crystal, case, functional, remark, result
amorphous In-Ga-Zn oxide (In:Ga:Zn = 2:3:1), "O atom (neighbours Ga at 1.93 Å (which has 4 O), In at 2.22 Å (6 O), Zn at 2.22 Å (4 O), In at 2.34 Å (6 O); 3.91 Å from the defect) at an O vacancy (charge +2; the missing O was bonded to 1 In and 2 Ga; nearest metals In at 1.9 Å, Ga at 2.5 Å, Ga at 2.6 Å, Ga at 3.0 Å and Ga at 3.3 Å)", r2SCAN with half a core hole, such values missed their lab check; a learned potential made the glass, "change in oxygen K-edge X-ray absorption onset energy from that of the same atom without the defect 0.90 eV; ΔE_centroid (O K-edge XAS, relative to the same atom without the defect) -0.31 eV"
amorphous Ga2O3 (a-Ga2O3), "O atom (neighbours Ga at 1.82 Å (which has 5 O), Ga at 1.92 Å (5 O), Ga at 1.98 Å (5 O); 2.2 Å from the defect) at an O vacancy (charge 0; the missing O was bonded to 3 Ga; nearest metals Ga at 1.4 Å, Ga at 1.5 Å, Ga at 2.8 Å, Ga at 3.2 Å and Ga at 3.3 Å)", LAK with a full core hole on r2SCAN geometries, such values missed their lab check; a learned potential made the glass, "change in oxygen K-edge X-ray absorption onset energy from that of the same atom without the defect -0.01 eV; ΔE_centroid (O K-edge XAS, relative to the same atom without the defect) -0.59 eV"
amorphous InGaZnO4 with a low mass density of 5.53 g cm⁻³, O atom (of those within 4 Å) whose 1s level changes most at an O vacancy (charge 0), LAK with a full core hole on r2SCAN geometries, such values missed their lab check; a learned potential made the glass; some sites may ionize in a larger cell; some sites include a lasting rearrangement of the glass, "edge-onset shift ΔE in the O K-edge absorption spectrum versus the same atom in the defect-free host, highest of 32 sites 0.61 eV; SD (1σ) of the shift in O K-edge XANES onset energy over 32 sites 0.38 eV; avg. O K-edge XAS ΔE_onset (5 sites bonded to 2 Ga + 1 Zn, ref. same atom without defect) -0.28 eV; avg. O K-edge XAS ΔE_onset (5 sites bonded to 2 In + 1 Ga, ref. same atom without defect) -0.18 eV; avg. O K-edge XAS ΔE_onset (4 sites bonded to 1 In + 2 Ga, ref. same atom without defect) -0.38 eV; shift of the O K-edge absorption onset relative to the same atom without the defect, mean over the 7 sites bonded to 1 In, 1 Ga and 1 Zn -0.36 eV"
"indium zinc oxide (amorphous, 1 In per 2 Zn)", "O atom (neighbours Zn at 1.97 Å (which has 4 O), In at 2.07 Å (5 O), Zn at 2.10 Å (5 O), Zn at 2.41 Å (4 O); 2.37 Å from the defect) at an O vacancy (charge +2; the missing O was bonded to 2 In and 2 Zn; nearest metals Zn at 2.3 Å, Zn at 2.3 Å, In at 2.7 Å, In at 3.0 Å and Zn at 3.0 Å)", r2SCAN with half a core hole, such values missed their lab check; a learned potential made the glass, "change in oxygen K-edge X-ray absorption onset energy from that of the same atom without the defect -0.39 eV; ΔE_centroid (O K-edge XAS, relative to the same atom without the defect) -0.29 eV"
"indium gallium oxide (amorphous, 1 In per 5 Ga)", "O atom (of a hydroxyl; neighbours Ga at 1.91 Å (which has 4 O), Ga at 1.95 Å (5 O); H at 0.992 Å; 0.99 Å from the defect) at interstitial H (charge +1; as a hydroxyl; nearest metals Ga at 2.3 Å, Ga at 2.5 Å, Ga at 2.6 Å, Ga at 2.7 Å and Ga at 2.9 Å)", LAK with a full core hole on r2SCAN geometries, such values missed their lab check; a learned potential made the glass, "change in oxygen K-edge X-ray absorption onset energy from that of the same atom without the defect 1.72 eV; ΔE_centroid (O K-edge XAS, relative to the same atom without the defect) 0.77 eV"
amorphous In-Ga-Zn oxide (In:Ga:Zn = 2:1:1), "O atom (neighbours Ga at 1.91 Å (which has 4 O), Zn at 1.96 Å (4 O), In at 2.24 Å (6 O), In at 2.33 Å (6 O); 2.3 Å from the defect) at an O vacancy (charge +2; the missing O was bonded to 1 In and 2 Ga; nearest metals In at 2.0 Å, Ga at 2.6 Å, Ga at 2.7 Å, Zn at 3.1 Å and Zn at 3.3 Å)", LAK with a full core hole on r2SCAN geometries, such values missed their lab check; a learned potential made the glass, "change in oxygen K-edge X-ray absorption onset energy from that of the same atom without the defect -0.68 eV; ΔE_centroid (O K-edge XAS, relative to the same atom without the defect) -0.16 eV"
"gallium zinc oxide (amorphous, 1 Ga per 5 Zn)", "O atom (neighbours Ga at 1.85 Å (which has 4 O), Zn at 1.94 Å (4 O), Zn at 1.99 Å (4 O); 2.36 Å from the defect) at an O vacancy (charge +2; the missing O was bonded to 1 Ga and 2 Zn; nearest metals Zn at 2.0 Å, Zn at 2.7 Å, Ga at 2.7 Å, Zn at 2.8 Å and Zn at 3.0 Å)", r2SCAN with a full core hole, such values missed their lab check; a learned potential made the glass; includes a lasting rearrangement of the glass, "change in oxygen K-edge X-ray absorption onset energy from that of the same atom without the defect -0.13 eV; ΔE_centroid (O K-edge XAS, relative to the same atom without the defect) 0.18 eV"
amorphous In-Ga-Zn oxide (In:Ga:Zn = 1:4:1), "O atom (neighbours Ga at 1.91 Å (which has 5 O), Ga at 2.02 Å (4 O), In at 2.32 Å (6 O), In at 2.35 Å (6 O); 1.75 Å from the defect) at an O vacancy (charge +2; the missing O was bonded to 3 Ga; nearest metals Ga at 1.6 Å, Ga at 2.3 Å, Ga at 3.0 Å, Ga at 3.2 Å and Ga at 3.3 Å)", r2SCAN with half a core hole, such values missed their lab check; a learned potential made the glass; includes a lasting rearrangement of the glass, "change in oxygen K-edge X-ray absorption onset energy from that of the same atom without the defect -0.35 eV; ΔE_centroid (O K-edge XAS, relative to the same atom without the defect) -0.21 eV"